Calculated properties

We ran r2SCAN meta-GGA on AlCd₂AgSe₄ (space group Pmn2₁) and found that its ρ_calc is 5.25 g/cc, its energy above the convex hull of competing phases is -1 meV/atom and its E_coh is 3.09 eV atom⁻¹.